DFT results

When a superlattice of alternating (111) layers of rock-salt MgO and ZnO (repeating sequence of 2 then 1 cation planes, unstressed cell) is calculated with HSE06 on r2SCAN+rVV10 geometries (remark: not checked against measurements), the E − [0.667 E(rs-MgO) + 0.333 E(wz-ZnO)] is 87.2 meV per formula unit.